ruthenium diffusion along the Σ11 (113)[1-10] symmetric tilt grain boundary in face-centered cubic rhodium was studied in RPBE (remark: the same calculation in r2SCAN missed its lab check; not relaxed in its magnetic state), where its Ru_Rh–V_Rh pair migration barrier along [33-2] equals 1.91 eV.